Lu-Ni compound LuNi (space group #62)
functional: r²SCAN
net spin moment: 0.00 μB per atom

rutile ruthenia
functional: r²SCAN
net spin moment: 0.00 μB per atom

LiTiN3 (space group R-3m)
functional: r²SCAN+D4
net spin moment: 0.00 μB per atom

YB2C2 (space group Pbcn)
functional: r²SCAN
net spin moment: 0.00 μB per atom

potassium tribromide (space group #15)
functional: r²SCAN+rVV10
net spin moment: 0.00 μB per atom

lithium zinc oxide (Li2Zn3O4) (space group #25)
functional: HSE06
net spin moment: 0.00 μB per atom

monoclinic lanthanum orthotantalate (space group #14)
functional: r²SCAN
net spin moment: 0.00 μB per atom

palladium arsenide (PdAs) (space group #225)
functional: r²SCAN
net spin moment: 0.00 μB per atom